Relaxed structures from a DFT study of the etch step COF2(g) → COF (on 1 S) + F (on 1 Zn) (COF2 breaking its C-F bond) on bare zinc-blende ZnS(110)

They can include metastable forms and reference structures, such as a clean host or a free molecule. Learned potentials proposed many of the starting structures, and made any amorphous part.

A slab (CF2OS30Zn30), relaxed in r2SCAN+rVV10 with the first 24 atoms held:
64
Lattice="11.3905 0 0 0 10.7391 0 0 0 25" pbc="T T F"
S 1.898 3.935 6
S 5.695 3.935 6.001
S 9.492 3.935 6
S 1.898 9.304 6
S 5.695 9.304 6.001
S 9.492 9.304 6
Zn 0 5.002 6.551
Zn 3.797 5.002 6.551
Zn 7.594 5.002 6.551
Zn 0 10.372 6.551
Zn 3.797 10.372 6.551
Zn 7.594 10.372 6.551
S 0 1.351 8.039
S 3.797 1.351 8.039
S 7.594 1.351 8.039
Zn 1.899 2.705 7.959
Zn 5.695 2.704 7.959
Zn 9.492 2.705 7.959
S 0 6.721 8.039
S 3.797 6.72 8.039
S 7.594 6.72 8.039
Zn 1.899 8.074 7.959
Zn 5.695 8.073 7.959
Zn 9.492 8.074 7.959
Zn 0 -0.001 9.934
S 1.895 4.002 9.935
S 5.693 4.008 9.927
S 9.493 4.001 9.935
Zn 3.791 5.367 9.93
Zn 7.598 5.365 9.927
Zn 11.387 5.37 9.933
S 1.899 9.374 9.933
S 5.694 9.374 9.928
S 9.496 9.373 9.93
Zn 3.798 10.738 9.934
Zn 7.597 10.731 9.936
S 3.8 1.349 11.835
S 7.595 1.338 11.819
S 11.389 1.349 11.833
S 3.8 6.723 11.82
S 7.597 6.728 11.811
S 11.383 6.728 11.823
Zn 1.898 2.696 11.904
Zn 5.711 2.689 11.876
Zn 9.482 2.694 11.906
Zn 1.895 8.072 11.904
Zn 5.704 8.085 11.901
Zn 9.482 8.099 11.916
Zn 0.008 5.009 13.303
Zn 3.787 5.007 13.299
Zn 7.623 5.018 13.289
Zn 3.793 10.352 13.309
Zn 11.374 10.367 13.322
Zn 7.576 10.492 13.487
S 5.711 3.954 13.831
S 1.902 3.934 13.866
S 9.502 3.939 13.865
S 1.888 9.302 13.863
S 5.686 9.286 13.858
S 9.476 9.31 13.871
O 7.53 1.227 15.164
F 5.422 1.34 15.839
C 6.67 1.71 15.824
F 6.858 2.647 16.703

A slab (CF2OS30Zn30), relaxed in r2SCAN+rVV10 with the first 24 atoms held:
64
Lattice="11.3905 0 0 0 10.7391 0 0 0 25" pbc="T T F"
S 1.898 3.935 6
S 5.695 3.935 6.001
S 9.492 3.935 6
S 1.898 9.304 6
S 5.695 9.304 6.001
S 9.492 9.304 6
Zn 0 5.002 6.551
Zn 3.797 5.002 6.551
Zn 7.594 5.002 6.551
Zn 0 10.372 6.551
Zn 3.797 10.372 6.551
Zn 7.594 10.372 6.551
S 0 1.351 8.039
S 3.797 1.351 8.039
S 7.594 1.351 8.039
Zn 1.899 2.705 7.959
Zn 5.695 2.704 7.959
Zn 9.492 2.705 7.959
S 0 6.721 8.039
S 3.797 6.72 8.039
S 7.594 6.72 8.039
Zn 1.899 8.074 7.959
Zn 5.695 8.073 7.959
Zn 9.492 8.074 7.959
Zn 3.797 -0.001 9.935
S 1.901 4.002 9.935
S 5.694 4.001 9.935
S 9.494 4.008 9.927
Zn 0.005 5.368 9.93
Zn 3.799 5.369 9.933
Zn 7.589 5.365 9.927
S 1.897 9.374 9.933
S 5.692 9.373 9.93
S 9.493 9.373 9.928
Zn 7.591 10.731 9.935
Zn 11.389 10.738 9.934
S 3.798 1.349 11.832
S 7.592 1.338 11.818
S 11.387 1.349 11.834
S 3.804 6.728 11.823
S 7.59 6.728 11.812
S 11.388 6.723 11.821
Zn 1.899 2.696 11.904
Zn 5.705 2.694 11.906
Zn 9.476 2.689 11.877
Zn 1.902 8.072 11.904
Zn 5.705 8.099 11.916
Zn 9.483 8.084 11.902
Zn 0.011 5.007 13.299
Zn 3.79 5.009 13.303
Zn 7.565 5.017 13.291
Zn 0.003 10.354 13.31
Zn 3.813 10.367 13.322
Zn 7.61 10.491 13.484
S 9.478 3.954 13.832
S 1.896 3.933 13.866
S 5.686 3.939 13.865
S 1.908 9.303 13.864
S 5.71 9.31 13.87
S 9.501 9.288 13.858
O 7.646 1.232 15.157
C 8.496 1.716 15.828
F 9.743 1.342 15.864
F 8.297 2.657 16.699

A slab (CF2OS30Zn30), relaxed in r2SCAN+rVV10 with the first 24 atoms held:
64
Lattice="11.3905 0 0 0 10.7391 0 0 0 25" pbc="T T F"
S 1.898 3.935 6
S 5.695 3.935 6.001
S 9.492 3.935 6
S 1.898 9.304 6
S 5.695 9.304 6.001
S 9.492 9.304 6
Zn 0 5.002 6.551
Zn 3.797 5.002 6.551
Zn 7.594 5.002 6.551
Zn 0 10.372 6.551
Zn 3.797 10.372 6.551
Zn 7.594 10.372 6.551
S 0 1.351 8.039
S 3.797 1.351 8.039
S 7.594 1.351 8.039
Zn 1.899 2.705 7.959
Zn 5.695 2.704 7.959
Zn 9.492 2.705 7.959
S 0 6.721 8.039
S 3.797 6.72 8.039
S 7.594 6.72 8.039
Zn 1.899 8.074 7.959
Zn 5.695 8.073 7.959
Zn 9.492 8.074 7.959
Zn 0 0 9.936
Zn 7.594 0 9.934
S 1.898 4.004 9.929
S 5.697 3.999 9.934
S 9.49 3.999 9.934
Zn 3.801 5.363 9.928
Zn 7.593 5.368 9.934
Zn 11.386 5.363 9.927
S 1.898 9.375 9.928
S 5.696 9.375 9.931
S 9.492 9.375 9.932
Zn 3.797 10.737 9.934
S 0.003 1.348 11.836
S 3.795 1.347 11.828
S 7.593 1.351 11.829
S 3.804 6.724 11.813
S 7.592 6.723 11.827
S 11.385 6.723 11.814
Zn 1.901 2.702 11.895
Zn 5.693 2.701 11.91
Zn 9.494 2.7 11.909
Zn 1.899 8.066 11.891
Zn 5.696 8.084 11.908
Zn 9.489 8.079 11.906
Zn 3.817 5.018 13.307
Zn 7.592 5.004 13.313
Zn 11.372 5.017 13.306
Zn 0.006 10.366 13.324
Zn 3.785 10.379 13.334
Zn 7.591 10.374 13.32
S 1.9 3.969 13.834
S 5.697 3.934 13.868
S 9.49 3.935 13.866
S 1.897 9.274 13.852
S 5.691 9.309 13.867
S 9.491 9.305 13.866
F 3.35 1.396 15.399
F 1.242 1.337 15.723
C 2.366 1.869 16.157
O 2.495 2.587 17.069
